{"compound": "In3VO6", "space_group": "R-3", "system": "element: V", "method": "PBEsol+U+V", "average U value from linear response theory [eV]": 6.04, "linear-response inter-site V averaged over the ligands [eV]": 1.01, "d character of the VBM (PBEsol+U+V) [%]": 41}
{"compound": "O39 Sr16 V12", "space_group": "P1", "system": "element: V", "method": "PBEsol+U+V", "average U value from linear response theory [eV]": 6.60, "linear-response inter-site V averaged over the ligands [eV]": 1.52, "d character of the VBM (PBEsol+U+V) [%]": 39}
{"compound": "Co3 Ge1 Ni8 O32 P8", "space_group": "P1", "system": "element: Ni", "method": "PBEsol+U+V", "average U value from linear response theory [eV]": 7.84, "linear-response inter-site V averaged over the ligands [eV]": 0.83, "d character of the VBM (PBEsol+U+V) [%]": 2}
{"compound": "Ca1 O8 V4", "space_group": "C2/m", "system": "element: V", "method": "PBEsol+U+V", "average U value from linear response theory [eV]": 6.08, "linear-response inter-site V averaged over the ligands [eV]": 1.04, "d character of the VBM (PBEsol+U+V) [%]": 42}